First-principles data

Lu2SnSe (space group R-3m) by HSE06 hybrid DFT => theoretical bandgap energy 0.0 eV
Cd₂HgS₂Se (space group P3m1) by r2SCAN meta-GGA => average volume per atom 27 Å³ per atom
TiAl3-type Pt₃V, +1.2% biaxial strain in the (001) plane by r2SCAN meta-GGA => electronic density of states near the Fermi level (within about 0.2 eV) 0.803 states/eV per atom, avg. Fermi velocity vF 3.747 10⁵ m/s, DOS spin polarization near EF 47.29 %, highest spin magnetic moment among all atomic sites 1.337 μB [measured: unstrained Pt3V (phase not stated): ordered moment 1 μB (for V, 1.7 K, atomically ordered)]
W₅Ta₄Hf (space group P4/mmm), +3.6% shear strain between [100] and [001] by MS-B86bl => electronic density of states near the Fermi level (within about 0.2 eV) 0.878 states/eV per atom
InAl₂GaCo₃ (space group C2/m), -1.5% biaxial strain in the (001) plane by DFT (PBEsol) => maximum distance from Ga to its first-shell neighbors 2.482 Å, out-of-plane strain ε⊥ for the (001) orientation 1.025 %
POF (space group P21) by r²SCAN+D3(BJ) => average volume per atom 16 Å³ per atom
Ba2FePtO6 (space group Fm-3m), +1.6% biaxial strain in the (110) plane, other dimensions held by DFT (PBEsol) => electronic density of states near the Fermi level (within about 0.2 eV) 0.500 states/eV per atom, DOS spin polarization near EF -14.45 %, highest spin magnetic moment among all atomic sites 3.521 μB, strain energy 6.258 meV/atom, half-trace of the in-plane stress tensor (compression negative) 5.042 GPa
V6GeSn (space group Pm-3), at 6 GPa by r2SCAN meta-GGA => reflectance (589 nm) 60.34 %, optical constant n at 589 nm 3.536, k (589 nm) 3.885, optical constant n at 193 nm 1.778, k (193 nm) 2.041